Simulation summary

Q: What does r2SCAN give for wurtzite AlN alloyed with Li and Si at 2.08% and 4.17% of the cation sites, respectively (zero stress, single Al45Si2LiN48 SQS, lowest-energy unconstrained switching path found, 48 f.u. reversed) (remark: not checked against measurements)?
A: The ferroelectric switching energy barrier is 84.3 meV per formula unit.

Q: What does LC-ωPBE-D3(BJ)/SMD//B3LYP-D4 give for the aqueous cleavage of the B-O bond of [B(OH)3-OSiH3]⁻ (a cluster model of borosilicate glass) by HF (3 further explicit waters, etchant at 1 mol/L, dissociative path) (remark: this method missed its lab check)?
A: The ΔG_RC relative to isolated reactants (T = 25 °C) is 2.7 kJ mol⁻¹, the ΔG(TS1) relative to the separated reactants, B-O bond breaking, 25 °C is 25.2 kJ mol⁻¹, the Gibbs free energy of the intermediate (bond cleaved, nothing in its place) relative to the separated reactants at 25 °C is -20.5 kJ mol⁻¹, the Gibbs free energy change ΔG on going from the separated reactants to the second TS (B–F bond formation) at 25 °C is 16.2 kJ mol⁻¹ and the G(product complex) − G(separated reactants) at 25 °C is -5.2 kJ mol⁻¹.

Q: What does r2SCAN on HSE06 geometries give for the sulfur–fluorine complex (S_C–F_i) in 4H-silicon carbide (4H polytype, charge 0, spin 1/2, on the hexagonal site of C, about Cs symmetry, nucleus: Si with 4 C at 1.88 to 1.92 Å, 5.79 Å from the atom with the most spin) (remark: probably depends on the cell's size; rough, as it's sensitive to the k-mesh; the isotropic part lacks core polarization)?
A: The ²⁹Si Fermi contact term is -23.2 MHz and the axial component b of the ²⁹Si hyperfine tensor (A∥ = a + 2b) is -0.62 MHz.

Task: estimate the HSE06 result for N on O's site with added H near the interface of amorphous SiO2 on β-Ga2O3(-201) (at a depth of 3.1 Å inside the β-Ga2O3, measured from interface 1) (remark: one site in one model; the passivant doesn't stay bonded at the defect).
Answer: net spin moment of the cell at charge +1 1 Bohr magnetons and Hirshfeld spin on the main spin-bearing atom, N, q = +1 0.79 Bohr magnetons

Q: What does RPBE//r2SCAN+rVV10 give for the reaction Bi(CH3)3(g) → Bi(CH3)2* + CH3* (dissociative adsorption; Bi(CH3)2 goes to the As atom and CH3 to the In atom) at two bonded surface atoms (bare In and bare As) on clean (110) face of InAs (surface cell area 1.57 nm²) (remark: r2SCAN+rVV10 missed its lab check on barriers; a higher saddle may lie on the way; a lower path may exist)?
A: The activation energy from the adsorbed state is 1.32 eV, the energy of the transition state above the separated reactants is 1.37 eV, the activation energy of the reverse reaction is 1.49 eV and the overall reaction barrier, maximum energy rise from any state to a subsequent state is 1.37 eV.

Q: What does r2SCAN+rVV10 give for the reaction (O)2Ti(NMe2)2* + H2O → (O)2Ti(NMe2)(OH)* + HNMe2 (co-reactant's ligand exchange; following O-H* + Ti(NMe2)4 → O-Ti(NMe2)3* + HNMe2 and then O-H* + O-Ti(NMe2)3* → (O)2Ti(NMe2)2* + HNMe2; the grafted Ti is bonded to two O of the surface) on hydroxylated anatase TiO2(001), with 4.7 terminal OH per nm² (1.28 nm² cell) (remark: this method missed its lab check on barriers; other bonds change too; the starting fragment isn't quite the equation's)?
A: The activation energy from the adsorbed state is 0.79 eV.

Q: What does PBEsol give for AlN, layered hexagonal, buckling suppressed by constraint, cation-site dopants Ga (12.5%) and Lu (12.5%) (zero pressure, one Al36Ga6Lu6N48 SQS) (remark: not checked against measurements)?
A: The relative energy (wurtzite phase = 0) is 193.3 meV per formula unit.

Q: What does rev-vdW-DF2 give for Si-terminated PtSi(011) with F at the transition state for inward diffusion (b<a<c, 1.3 F/nm², connecting the ground-state surface site and the ground-state site at depth ≤ 2.37 Å) (remark: the saddle leads to a state with a displaced host atom)?
A: The F local-mode frequency, lower of two normal to the migration path, host frozen is 271 cm⁻¹ and the higher of the two F vibrational frequencies perpendicular to the path (host atoms fixed) is 418 cm⁻¹.

Task: estimate the LAK on r2SCAN geometries result for a Zn atom (bonded to 4 O; 2.79 Å from the defect) at interstitial H (charge +1; as a hydroxyl; nearest metals Ga at 2.4 Å, Ga at 2.5 Å, Zn at 2.8 Å, Zn at 2.8 Å and Ga at 3.0 Å) in amorphous Ga-Zn-O with Ga:Zn = 1:1 (remark: such values missed their lab check; a learned potential made the glass).
Answer: ⁶⁷Zn NMR quadrupolar coupling parameter C_Q 24.0 MHz

Task: estimate the transition-state theory with Eckart tunneling on ωB97M-V//ωB97X-D3(BJ) result for the gas-phase conversion of ZrCl2F2 to ZrClF3 via protonolysis by HF with release of HCl (remark: this method missed its lab check on rates; overstated, as the saddle lies below the reactants).
Answer: log10 of the high-pressure-limit rate constant (cm³ molecule⁻¹ s⁻¹) at 100 °C -12.2, log10 of the high-pressure-limit rate constant (cm³ molecule⁻¹ s⁻¹) at 200 °C -12.4, log10 of the high-pressure-limit rate constant (cm³ molecule⁻¹ s⁻¹) at 300 °C -12.5 and log10 of the high-pressure-limit rate constant (cm³ molecule⁻¹ s⁻¹) at 400 °C -12.5

Task: estimate the HSE06 result for a Si atom (bonded to 1 H at 1.47 Å, 1 O at 1.66 Å and 2 N at 1.70 to 1.71 Å; 2.1 Å from the defect's centre; 3.5 Å into the amorphous Si2N2O from the interface) at an N vacancy (charge 0; spin moment 1 μB; 2.7 Å into the amorphous Si2N2O from the interface) in a stack of (001)Si/Si2N2O structure (remark: one small model of the interface; atoms move off their sites).
Answer: ground-state intrinsic atomic orbital charge q_IAO of Si 1.37 e

Task: estimate the RPBE//rev-vdW-DF2 result for the reaction N2H4* → 2 NH2* on Mo(110) precovered with 1.1 PhMe per nm² (1.75 nm² cell) (remark: not checked against measurements).
Answer: reaction energy with each species adsorbed separately -2.62 eV

Task: estimate the r2SCAN result for Cr substituting for W at the (112) coherent twin boundary in tungsten (W) (Im-3m, #229).
Answer: net atomic charge of Cr from Bader analysis, site nearest the fault plane 0.45 e, nearest-neighbour distance of Cr at the site closest to the fault plane 2.719 Å, net atomic charge of Cr from Bader analysis, far from the fault 0.40 e, nearest-neighbor distance of Cr far from the fault 2.716 Å and ΔV_rel at a site remote from the fault plane -3.8 Å3

Task: estimate the r2SCAN result for Si on B's site next to interstitial H in cubic BAs (F-43m) (charge 0, C3v symmetry, local vibrational mode: the highest of 4, mainly a stretch of Si-H).
Answer: deuterium isotopic shift Δν in the harmonic approximation (D substituted for the defect H) -544.1 cm⁻¹, harmonic H/D frequency ratio with the defect's H replaced by D 1.398 and change in harmonic wavenumber when one silicon-28 atom 1.53 Å from the defect's hydrogen is replaced by silicon-30 -1.3 cm⁻¹

Q: What does r2SCAN+rVV10 give for cobalt-doped wurtzite ZnO (8.33% of cation sites) (zero pressure, one Zn44Co4O48 SQS)?
A: The volume per cation site is 23.41 Å3, the lattice constant ratio (c/a) is 1.611, the mean wurtzite internal parameter u is 0.3797 and the net spin magnetic moment of the simulation cell, parallel initial spins is 12 Bohr magnetons.

Q: What does binary-encounter-Bethe (BEB) theory on G0W0 levels//ωB97X-D3(BJ) give for gaseous In(C5Me5) (name: (pentamethylcyclopentadienyl)indium) (remark: this method missed its lab check)?
A: The peak electron-impact total ionization cross section (TICS) is 32.2 Å².

Task: estimate the transition-state theory on r2SCAN+rVV10 result for the reaction GeH3Cl(g) → GeH3* + Cl* (dissociative adsorption; GeH3 goes to the Si rest atom and Cl to the Si adatom) at an adatom and the nearest rest atom (bare Si and bare Si) on clean (111) surface of silicon in its 2×2 adatom reconstruction (surface cell area 1.54 nm²) (remark: this method missed its lab check on barriers).
Answer: log10 k (s⁻¹) for barrier crossing from the adsorbed state, 800 °C 10.4

Q: What does r2SCAN with semicore states give for an O atom (bonded to 4 In at 2.11 to 2.21 Å) in amorphous In2O3 (a-In2O3) (non-defective cell, melt-quench realization 5) (remark: such values missed their lab check; a learned potential made the glass)?
A: The ¹⁷O quadrupolar coupling constant C_Q is -1.58 MHz.

Task: estimate the TASK result for V_O near the a-HfO2/a-InGaZn4O7 interface (1.8 Å deep in a-InGaZn4O7, measured from interface 1) (remark: one site in one model; one charge is only metastable; the glass itself may hold the carrier; a lower structure may be missing; the same calculation in HSE06 missed its lab check).
Answer: Fermi level above the amorphous InGaZn4O7 VBM at which charge states +2 and 0 have equal formation energy 2.37 eV

Q: What does LAK on r2SCAN geometries give for a Zn atom (with a share of the trapped electrons; neighbours O at 1.95 and 1.95 Å; nearest metal In at 2.60 Å; 4.07 Å from the defect) at interstitial H (charge -1; as a hydroxyl; nearest metals Zn at 2.5 Å, Zn at 2.5 Å, Zn at 2.6 Å, Zn at 2.7 Å and In at 2.9 Å) in amorphous In-Zn oxide (In:Zn = 1:5) (remark: such values missed their lab check; a learned potential made the glass; it may ionize in a larger cell; metals trap two of the electrons, and in HSE06 such forms are almost never as stable as charge +1; includes a lasting rearrangement of the glass)?
A: The ⁶⁷Zn NMR quadrupolar coupling parameter C_Q is 39.9 MHz and the asymmetry η_Q of the quadrupole coupling tensor is 0.42.

Task: estimate the rev-vdW-DF2 result for the band of the bend of CH bonded to two C and Ru (the 5th highest in wavenumber of 5 such; one mode per cell) at the reacting site after the step RuCp2 → C10H9Ru* + H* (RuCp2 dissociates at a C-H bond of a ring) on O/Ru(0001) at θ = 1/4 ML, hcp hollow sites, (2×2) (1.0 nm² supercell) (remark: not checked against measurements; the product may have lower forms).
Answer: IR intensity per cell from the dynamic dipole normal to the surface 2.1 km/mol

Q: What does harmonic transition-state theory on r2SCAN+rVV10//rev-vdW-DF2 give for the dissociation of adsorbed Ir(CH2CHCH2)3 into adsorbed Ir(CH2CHCH2)2(CH2CCH2) and H on CO-precovered Ir(211) (7.7 CO per nm²) (1.82 nm² surface supercell) (remark: the same calculation in rev-vdW-DF2 missed its lab check on clean surfaces' barriers; may be too fast, as any rise to the separated fragments isn't counted)?
A: The log₁₀ of the forward rate constant k_f (s⁻¹) at 200 °C is 5.5, the log₁₀ of the forward rate constant k_f (s⁻¹) at 300 °C is 6.8 and the log₁₀ of the forward rate constant k_f (s⁻¹) at 400 °C is 7.7.

Q: What does DD-r2SCAN give for the fluorine–germanium complex (FO–GeY) in C-type yttrium oxide (lowest-energy configuration for each charge state) (remark: not checked against measurements)?
A: The Ω_rel at q = 0 is 4.9 Å3, the minimum dE_f/dε over defect orientations for biaxial tensile strain in the (001) plane, charge state 0 is -59 meV/%, the largest (most positive or least negative) strain derivative of the formation energy among defect orientations, (001) biaxial tension, q = 0 is -27 meV/%, the rate of change of the formation energy with uniaxial-stress tensile strain along [110], q = 0, lowest value over orientations is -43 meV/% and the strain sensitivity of the defect formation energy under [110] uniaxial tensile stress, signed maximum over orientations (q = 0) is 2 meV/%.

Q: What does r2SCAN give for the boron–vacancy complex (BAl–VN) in wurtzite aluminum nitride (P63mc, #186) (charge +2, Cs symmetry, local vibrational mode: the highest of 2)?
A: The isotopic shift Δν in the harmonic approximation (¹⁰B relative to ¹¹B at the B atom of the defect) is 28.1 cm⁻¹.